compound	space group	functional	result
trigonal ordered Hf0.25Zr0.75Al2	P3m1, No. 156	DFT-r2SCAN	resistivity–mean free path product along the worst axis 42.3 ×10⁻¹⁶ Ω m²
rhombohedral Ir2Ge3	R-3c, No. 167	DFT-r2SCAN	resistivity–mean free path product along the worst axis 22.4 ×10⁻¹⁶ Ω m²
monoclinic Ba2Y3S6	C2/m, No. 12	r2SCAN+rVV10	resistivity–mean free path product along the worst axis 46.2 ×10⁻¹⁶ Ω m²
MnAlCr2Se6	R3	DFT-r2SCAN	resistivity–mean free path product along the worst axis 151 ×10⁻¹⁶ Ω m²; degree of transport spin polarisation 100 %